Calculated properties

- BaAl2Si2 (Pnma), r2SCAN structure, axes b < a < c: LAK + Boltzmann transport with a constant relaxation time (remark: the same calculation in r2SCAN missed its lab check on Hall coefficients for a constant mean free path; its Fermi surface is small, so slight doping could change this greatly; the mean Hall coefficient's sign depends on the scattering that is assumed; so anisotropic that a polycrystal's value can lie far from the mean) ordinary low-field Hall coefficient RH for B ∥ a at 295 K (negative for electrons) 7.27 ×10⁻¹⁰ m³/C, ordinary Hall coefficient for B ∥ b and ωcτ ≪ 1 at 295 K (RH < 0 for electrons) -102 ×10⁻¹⁰ m³/C, low-field ordinary Hall coefficient RH at 295 K for B ∥ c -439 ×10⁻¹⁰ m³/C, ordinary ⟨RH⟩ (295 K, B → 0, orientation average) -178 ×10⁻¹⁰ m³/C
- Ba2Bi (I4/mmm), r2SCAN structure: PBEsol + Boltzmann transport with a constant mean free path (remark: the same calculation in r2SCAN missed its lab check; without dispersion, so weakly bound layers or chains may lie too far apart; the mean Hall coefficient's sign depends on the scattering that is assumed; so anisotropic that a polycrystal's value can lie far from the mean) ordinary low-field Hall coefficient RH for B ∥ a at 295 K (negative for electrons) -10.8 ×10⁻¹⁰ m³/C, low-field ordinary Hall coefficient RH at 295 K for B ∥ c 0.501 ×10⁻¹⁰ m³/C, ordinary ⟨RH⟩ (295 K, B → 0, orientation average) -7.03 ×10⁻¹⁰ m³/C
- potassium (K) (Fm-3m), r2SCAN structure: r2SCAN + Boltzmann transport with a constant relaxation time (remark: this method missed its lab check on Hall coefficients for a constant mean free path) ordinary RH (295 K, B → 0) -4.80 ×10⁻¹⁰ m³/C
- Zr5Ni4Al (P4/m), r2SCAN structure: HSE06 + Boltzmann transport with a constant mean free path (remark: the same calculation in r2SCAN missed its lab check) ordinary low-field Hall coefficient RH for B ∥ a at 295 K (negative for electrons) 6.01 ×10⁻¹⁰ m³/C, low-field ordinary Hall coefficient RH at 295 K for B ∥ c 2.50 ×10⁻¹⁰ m³/C, ordinary ⟨RH⟩ (295 K, B → 0, orientation average) 4.84 ×10⁻¹⁰ m³/C
- niobium tetratelluride (NbTe4) (P4/mcc), r2SCAN structure: PBEsol + Boltzmann transport with a constant relaxation time (remark: the same calculation in r2SCAN missed its lab check on Hall coefficients for a constant mean free path; without dispersion, so weakly bound layers or chains may lie too far apart; so anisotropic that a polycrystal's value can lie far from the mean) ordinary low-field Hall coefficient RH for B ∥ a at 295 K (negative for electrons) -7.08 ×10⁻¹⁰ m³/C, low-field ordinary Hall coefficient RH at 295 K for B ∥ c -44.5 ×10⁻¹⁰ m³/C, ordinary ⟨RH⟩ (295 K, B → 0, orientation average) -19.6 ×10⁻¹⁰ m³/C
- orthorhombic platinum monogermanide, r2SCAN structure, axes b < a < c: r2SCAN + Boltzmann transport with a constant mean free path (remark: this method missed its lab check; the mean Hall coefficient's sign depends on the scattering that is assumed; the bands' parts of the mean Hall coefficient nearly cancel, so unequal scattering could change even its sign) ordinary low-field Hall coefficient RH for B ∥ a at 295 K (negative for electrons) -0.009 ×10⁻¹⁰ m³/C, ordinary Hall coefficient for B ∥ b and ωcτ ≪ 1 at 295 K (RH < 0 for electrons) -3.15 ×10⁻¹⁰ m³/C, low-field ordinary Hall coefficient RH at 295 K for B ∥ c 0.108 ×10⁻¹⁰ m³/C, ordinary ⟨RH⟩ (295 K, B → 0, orientation average) -1.02 ×10⁻¹⁰ m³/C
- Mg2Au (Pnma), r2SCAN structure, axes b < a < c: LAK + Boltzmann transport with a constant relaxation time (remark: the same calculation in r2SCAN missed its lab check on Hall coefficients for a constant mean free path; a component's sign depends on the scattering that is assumed) ordinary low-field Hall coefficient RH for B ∥ a at 295 K (negative for electrons) 0.224 ×10⁻¹⁰ m³/C, ordinary Hall coefficient for B ∥ b and ωcτ ≪ 1 at 295 K (RH < 0 for electrons) 0.374 ×10⁻¹⁰ m³/C, low-field ordinary Hall coefficient RH at 295 K for B ∥ c 1.08 ×10⁻¹⁰ m³/C, ordinary ⟨RH⟩ (295 K, B → 0, orientation average) 0.559 ×10⁻¹⁰ m³/C
- Ca3Ir4Ge4 (I-43m), r2SCAN structure: HSE06 + Boltzmann transport with a constant mean free path (remark: the same calculation in r2SCAN missed its lab check) ordinary RH (295 K, B → 0) -2.44 ×10⁻¹⁰ m³/C
- SrHg2Sn2 (C2/m), r2SCAN structure, axes b < c < a: PBEsol + Boltzmann transport with a constant relaxation time (remark: the same calculation in r2SCAN missed its lab check on Hall coefficients for a constant mean free path; a component's sign depends on the scattering that is assumed) ordinary ⟨RH⟩ (295 K, B → 0, orientation average) -7.12 ×10⁻¹⁰ m³/C
- half-Heusler MgNiBi (F-43m), r2SCAN structure: PBEsol + Boltzmann transport with a constant mean free path (remark: the same calculation in r2SCAN missed its lab check) ordinary RH (295 K, B → 0) 2.00 ×10⁻¹⁰ m³/C
- NaSi6 (Cmcm), r2SCAN structure, axes a < b < c: r2SCAN + Boltzmann transport with a constant mean free path (remark: this method missed its lab check; so anisotropic that a polycrystal's value can lie far from the mean) ordinary low-field Hall coefficient RH for B ∥ a at 295 K (negative for electrons) -13.4 ×10⁻¹⁰ m³/C, ordinary Hall coefficient for B ∥ b and ωcτ ≪ 1 at 295 K (RH < 0 for electrons) -4.99 ×10⁻¹⁰ m³/C, low-field ordinary Hall coefficient RH at 295 K for B ∥ c -0.063 ×10⁻¹⁰ m³/C, ordinary ⟨RH⟩ (295 K, B → 0, orientation average) -6.15 ×10⁻¹⁰ m³/C
- Y3SnC (Pm-3m), r2SCAN structure: r2SCAN + Boltzmann transport with a constant mean free path (remark: this method missed its lab check) ordinary RH (295 K, B → 0) -6.89 ×10⁻¹⁰ m³/C
- YCuAs2 (P4/nmm), r2SCAN structure: LAK + Boltzmann transport with a constant mean free path (remark: the same calculation in r2SCAN missed its lab check; the mean Hall coefficient's sign depends on the scattering that is assumed; so anisotropic that a polycrystal's value can lie far from the mean; numerically unsure, as it hardly conducts in one direction) ordinary low-field Hall coefficient RH for B ∥ a at 295 K (negative for electrons) 0.391 ×10⁻¹⁰ m³/C, low-field ordinary Hall coefficient RH at 295 K for B ∥ c 2.33 ×10⁻¹⁰ m³/C, ordinary ⟨RH⟩ (295 K, B → 0, orientation average) 1.04 ×10⁻¹⁰ m³/C
- Pd5In3 (Pbam), r2SCAN structure, axes c < a < b: r2SCAN + Boltzmann transport with a constant mean free path (remark: this method missed its lab check; the mean Hall coefficient's sign depends on the scattering that is assumed) ordinary low-field Hall coefficient RH for B ∥ a at 295 K (negative for electrons) -2.32 ×10⁻¹⁰ m³/C, ordinary Hall coefficient for B ∥ b and ωcτ ≪ 1 at 295 K (RH < 0 for electrons) -3.81 ×10⁻¹⁰ m³/C, low-field ordinary Hall coefficient RH at 295 K for B ∥ c -0.818 ×10⁻¹⁰ m³/C, ordinary ⟨RH⟩ (295 K, B → 0, orientation average) -2.32 ×10⁻¹⁰ m³/C
- BaMg2 (P63/mmc), r2SCAN structure: r2SCAN + Boltzmann transport with a constant relaxation time (remark: this method missed its lab check on Hall coefficients for a constant mean free path; so anisotropic that a polycrystal's value can lie far from the mean) ordinary low-field Hall coefficient RH for B ∥ a at 295 K (negative for electrons) 5.51 ×10⁻¹⁰ m³/C, low-field ordinary Hall coefficient RH at 295 K for B ∥ c 4.41 ×10⁻¹⁰ m³/C, ordinary ⟨RH⟩ (295 K, B → 0, orientation average) 5.15 ×10⁻¹⁰ m³/C
- Hf2NiP (P21/m), r2SCAN structure, axes b < a < c: r2SCAN + Boltzmann transport with a constant mean free path (remark: this method missed its lab check; a component's sign depends on the scattering that is assumed; so anisotropic that a polycrystal's value can lie far from the mean) ordinary ⟨RH⟩ (295 K, B → 0, orientation average) 2.62 ×10⁻¹⁰ m³/C
- Al8Mo3 (C2/m), r2SCAN structure, axes b < a < c: PBEsol + Boltzmann transport with a constant relaxation time (remark: the same calculation in r2SCAN missed its lab check on Hall coefficients for a constant mean free path; its Fermi surface is small, so slight doping could change this greatly; it has a gap, or nearly one, in some functional, so may be no metal; a component's sign depends on the scattering that is assumed) ordinary ⟨RH⟩ (295 K, B → 0, orientation average) -458 ×10⁻¹⁰ m³/C
- rubidium graphite (RbC8) (Fddd), r2SCAN structure, axes a < b < c: LAK + Boltzmann transport with a constant relaxation time (remark: the same calculation in r2SCAN missed its lab check on Hall coefficients for a constant mean free path; so anisotropic that a polycrystal's value can lie far from the mean) ordinary low-field Hall coefficient RH for B ∥ a at 295 K (negative for electrons) -6.69 ×10⁻¹⁰ m³/C, ordinary Hall coefficient for B ∥ b and ωcτ ≪ 1 at 295 K (RH < 0 for electrons) 3.85 ×10⁻¹⁰ m³/C, low-field ordinary Hall coefficient RH at 295 K for B ∥ c 2.75 ×10⁻¹⁰ m³/C, ordinary ⟨RH⟩ (295 K, B → 0, orientation average) -0.030 ×10⁻¹⁰ m³/C
- Li2IrIn (F-43m), r2SCAN structure: PBEsol + Boltzmann transport with a constant relaxation time (remark: the same calculation in r2SCAN missed its lab check on Hall coefficients for a constant mean free path; the mean Hall coefficient's sign depends on the scattering that is assumed) ordinary RH (295 K, B → 0) 0.446 ×10⁻¹⁰ m³/C
- simple cubic antimony, r2SCAN structure: HSE06 + Boltzmann transport with a constant mean free path (remark: the same calculation in r2SCAN missed its lab check; without dispersion, so weakly bound layers or chains may lie too far apart; the lattice has imaginary phonons at 295 K in one or more functionals) ordinary RH (295 K, B → 0) 0.161 ×10⁻¹⁰ m³/C
- Ag2BiO3 (Pnna), r2SCAN structure, axes a < b < c: PBEsol + Boltzmann transport with a constant relaxation time (remark: the same calculation in r2SCAN missed its lab check on Hall coefficients for a constant mean free path; its Fermi surface is small, so slight doping could change this greatly; so anisotropic that a polycrystal's value can lie far from the mean) ordinary low-field Hall coefficient RH for B ∥ a at 295 K (negative for electrons) -293 ×10⁻¹⁰ m³/C, ordinary Hall coefficient for B ∥ b and ωcτ ≪ 1 at 295 K (RH < 0 for electrons) -195 ×10⁻¹⁰ m³/C, low-field ordinary Hall coefficient RH at 295 K for B ∥ c 121 ×10⁻¹⁰ m³/C, ordinary ⟨RH⟩ (295 K, B → 0, orientation average) -123 ×10⁻¹⁰ m³/C
- LaCuSn (P63/mmc), r2SCAN structure: r2SCAN+SOC + Boltzmann transport with a constant relaxation time (remark: the same calculation in r2SCAN missed its lab check on Hall coefficients for a constant mean free path; the mean Hall coefficient's sign depends on the scattering that is assumed; so anisotropic that a polycrystal's value can lie far from the mean) ordinary low-field Hall coefficient RH for B ∥ a at 295 K (negative for electrons) 25.7 ×10⁻¹⁰ m³/C, low-field ordinary Hall coefficient RH at 295 K for B ∥ c 26.4 ×10⁻¹⁰ m³/C, ordinary ⟨RH⟩ (295 K, B → 0, orientation average) 25.9 ×10⁻¹⁰ m³/C
- BaPd2Sb2 (P4/nmm), r2SCAN structure: r2SCAN+SOC + Boltzmann transport with a constant relaxation time (remark: the same calculation in r2SCAN missed its lab check on Hall coefficients for a constant mean free path; so anisotropic that a polycrystal's value can lie far from the mean) ordinary low-field Hall coefficient RH for B ∥ a at 295 K (negative for electrons) -0.341 ×10⁻¹⁰ m³/C, low-field ordinary Hall coefficient RH at 295 K for B ∥ c -1.35 ×10⁻¹⁰ m³/C, ordinary ⟨RH⟩ (295 K, B → 0, orientation average) -0.677 ×10⁻¹⁰ m³/C
- SrAg2 (Imma), r2SCAN structure, axes a < b < c: r2SCAN + Boltzmann transport with a constant relaxation time (remark: this method missed its lab check on Hall coefficients for a constant mean free path) ordinary low-field Hall coefficient RH for B ∥ a at 295 K (negative for electrons) -4.49 ×10⁻¹⁰ m³/C, ordinary Hall coefficient for B ∥ b and ωcτ ≪ 1 at 295 K (RH < 0 for electrons) -2.90 ×10⁻¹⁰ m³/C, low-field ordinary Hall coefficient RH at 295 K for B ∥ c -1.83 ×10⁻¹⁰ m³/C, ordinary ⟨RH⟩ (295 K, B → 0, orientation average) -3.07 ×10⁻¹⁰ m³/C